Computed values

DFT-PBEsol predicts that a supported Mn_5 cluster on a single layer of MoS2 (most stable structure located, not reacted with the substrate) (remark: the same calculation in r2SCAN+rVV10 missed its lab check) has a −E_form per atom of the adsorbed cluster, relative to isolated adatoms (positive = stable) of 1.21 eV and an average binding energy per atom of the supported cluster, free-atom reference (positive = bound) of 2.59 eV.

r²SCAN+rVV10 predicts that a 3-atom manganese nucleus on the clean GaN(10-10) surface (most stable structure located, not reacted with the substrate) (remark: this method missed its lab check) has a −E_form per atom of the adsorbed cluster, relative to isolated adatoms (positive = stable) of 0.09 eV, a detachment energy of one atom to an isolated adatom of 0.12 eV and an average binding energy per atom of the supported cluster, free-atom reference (positive = bound) of 2.60 eV.

r²SCAN+rVV10 predicts that a 2-atom Ni cluster on Ru(0001), with a full layer of H in fcc hollows (energetically lowest form found, including reactive binding to the surface) (remark: this method missed its lab check; it reacts with the surface, and a lower structure may well be missing) has a −E_form per atom of the adsorbed cluster, relative to isolated adatoms (positive = stable) of 0.65 eV, a formation energy per atom relative to the bulk metal of 0.93 eV and an average binding energy per atom of the supported cluster, free-atom reference (positive = bound) of 3.92 eV.

r²SCAN+rVV10 predicts that 5-atom Ni cluster on the Cu(111) surface (most stable structure located, not reacted with the substrate) (remark: this method missed its lab check) has a −E_form per atom of the adsorbed cluster, relative to isolated adatoms (positive = stable) of 0.66 eV, a detachment energy of one atom to an isolated adatom of 0.98 eV, a formation energy per atom relative to the bulk metal of 1.05 eV, an average binding energy per atom of the supported cluster, free-atom reference (positive = bound) of 3.80 eV and an energy cost of dividing into two surface-bound clusters with 3 and 2 atoms of 1.32 eV.

RPBE predicts that a 4-atom Ti cluster on bare TiN(100) (lowest form found, unreacted with the surface) (remark: the same calculation in r2SCAN+rVV10 missed its lab check) has a −E_form per atom of the adsorbed cluster, relative to isolated adatoms (positive = stable) of 1.30 eV, a detachment energy of one atom to an isolated adatom of 2.40 eV, a formation energy per atom relative to the bulk metal of 1.05 eV, an average binding energy per atom of the supported cluster, free-atom reference (positive = bound) of 3.76 eV and an energy cost of dividing into two surface-bound clusters with 2 and 2 atoms of 2.32 eV.

RPBE predicts that Bi_5 on clean distorted-cubic TaN(100) (most stable structure located, not reacted with the substrate) (remark: the same calculation in r2SCAN+rVV10 missed its lab check; a larger cell may hold a lower, longer shape; a soft, vacancy-free slab, unlike the real crystal) has a −E_form per atom of the adsorbed cluster, relative to isolated adatoms (positive = stable) of 0.41 eV, a detachment energy of one atom to an isolated adatom of 0.15 eV, an average binding energy per atom of the supported cluster, free-atom reference (positive = bound) of 2.48 eV and an energy cost of dividing into two surface-bound clusters with 3 and 2 atoms of 0.07 eV.

r²SCAN+rVV10 gives a 3-atom Ti cluster on Ir(111) (lowest form found, unreacted with the surface) (remark: this method missed its lab check) a −E_form per atom of the adsorbed cluster, relative to isolated adatoms (positive = stable) of -0.32 eV, a detachment energy of one atom to an isolated adatom of -0.48 eV, a formation energy per atom relative to the bulk metal of -1.24 eV and an average binding energy per atom of the supported cluster, free-atom reference (positive = bound) of 6.12 eV.

rev-vdW-DF2 predicts that a 4-atom Al cluster on the hydroxylated α-Al2O3(0001) surface (bridging OH density 15.3 nm⁻²) (most stable structure located, not reacted with the substrate) (remark: the same calculation in r2SCAN+rVV10 missed its lab check; may include a change of the surface itself; a cluster changed between flat and heaped in this method; the flat form isn't level) has a −E_form per atom of the adsorbed cluster, relative to isolated adatoms (positive = stable) of 0.84 eV, a formation energy per atom relative to the bulk metal of 1.28 eV, an average binding energy per atom of the supported cluster, free-atom reference (positive = bound) of 2.07 eV and an energy cost of dividing into two surface-bound clusters with 2 and 2 atoms of 2.44 eV.

r²SCAN+rVV10 gives Cu4 adsorbed on NH2-terminated α-cristobalite SiO2(101) with 4.9 groups per nm² (most stable structure located, not reacted with the substrate) (remark: this method missed its lab check; may include a change of the surface itself; the surface is metastable, as it has a lower form; the flat form isn't level) a −E_form per atom of the adsorbed cluster, relative to isolated adatoms (positive = stable) of 1.27 eV, a detachment energy of one atom to an isolated adatom of 1.85 eV, a formation energy per atom relative to the bulk metal of 1.80 eV, an average binding energy per atom of the supported cluster, free-atom reference (positive = bound) of 2.34 eV and an energy cost of dividing into two surface-bound clusters with 2 and 2 atoms of 1.11 eV.

DFT-PBEsol predicts that Au_6 on tetragonal W2N (β-Mo2N type), clean (001) surface (most stable structure located, not reacted with the substrate) (remark: the same calculation in r2SCAN+rVV10 missed its lab check; the surface is metastable, as it has a lower form; the flat form isn't level) has a −E_form per atom of the adsorbed cluster, relative to isolated adatoms (positive = stable) of -0.10 eV, a detachment energy of one atom to an isolated adatom of -0.52 eV, a formation energy per atom relative to the bulk metal of -0.37 eV, an average binding energy per atom of the supported cluster, free-atom reference (positive = bound) of 4.10 eV, an energy cost of dividing into two surface-bound clusters with 4 and 2 atoms of 1.14 eV and an energy cost of dividing into two surface-bound clusters with 3 and 3 atoms of 0.58 eV.

rev-vdW-DF2 predicts that a supported Sb_6 cluster on a single layer of WSe2 (most stable structure located, not reacted with the substrate) (remark: the same calculation in r2SCAN+rVV10 missed its lab check) has a −E_form per atom of the adsorbed cluster, relative to isolated adatoms (positive = stable) of 2.21 eV, a detachment energy of one atom to an isolated adatom of 2.70 eV, an average binding energy per atom of the supported cluster, free-atom reference (positive = bound) of 2.52 eV, an energy cost of dividing into two surface-bound clusters with 4 and 2 atoms of 1.18 eV and an energy cost of dividing into two surface-bound clusters with 3 and 3 atoms of 2.48 eV.

r²SCAN+rVV10 predicts that a cluster of 2 Rh atoms on Si(100)-(2×1) whose dimers each bear one NH2 group and one H atom, with the NH2 groups confined to one side of the row (energetically lowest form found, including reactive binding to the surface) (remark: this method missed its lab check; may include a change of the surface itself; an atom lies within the surface; it reacts with the surface, and a lower structure may well be missing) has a −E_form per atom of the adsorbed cluster, relative to isolated adatoms (positive = stable) of 0.23 eV, a formation energy per atom relative to the bulk metal of 0.67 eV and an average binding energy per atom of the supported cluster, free-atom reference (positive = bound) of 5.12 eV.

rev-vdW-DF2 predicts that a 3-atom Fe cluster on bare monoclinic HfO2(-111) (lowest form found, unreacted with the surface) (remark: the same calculation in r2SCAN+rVV10 missed its lab check; rests on an intact structure that is metastable against reacting with the surface) has a −E_form per atom of the adsorbed cluster, relative to isolated adatoms (positive = stable) of 1.18 eV and a detachment energy of one atom to an isolated adatom of 1.88 eV.

r²SCAN+rVV10 gives a 3-atom Cu cluster on bare Si0.5Ge0.5(100), with buckled dimers (p(2×2)) (most stable structure located, not reacted with the substrate) (remark: this method missed its lab check) a −E_form per atom of the adsorbed cluster, relative to isolated adatoms (positive = stable) of 0.37 eV, a formation energy per atom relative to the bulk metal of 0.68 eV and an average binding energy per atom of the supported cluster, free-atom reference (positive = bound) of 3.45 eV.

r²SCAN+rVV10 predicts that W_3/ZnO(10-10) (wurtzite, bare surface) (most stable structure located, not reacted with the substrate) (remark: this method missed its lab check; rests on an intact structure that is metastable against reacting with the surface) has a −E_form per atom of the adsorbed cluster, relative to isolated adatoms (positive = stable) of 2.11 eV, a detachment energy of one atom to an isolated adatom of 3.01 eV, a formation energy per atom relative to the bulk metal of 3.51 eV and an average binding energy per atom of the supported cluster, free-atom reference (positive = bound) of 4.85 eV.

r²SCAN+rVV10 gives a supported Ni_6 cluster on a single layer of WS2 (most stable structure located, not reacted with the substrate) (remark: this method missed its lab check) a −E_form per atom of the adsorbed cluster, relative to isolated adatoms (positive = stable) of 0.16 eV, a detachment energy of one atom to an isolated adatom of 0.18 eV, a formation energy per atom relative to the bulk metal of 1.70 eV, an average binding energy per atom of the supported cluster, free-atom reference (positive = bound) of 3.15 eV, an energy cost of dividing into two surface-bound clusters with 4 and 2 atoms of 0.35 eV and an energy cost of dividing into two surface-bound clusters with 3 and 3 atoms of 0.28 eV.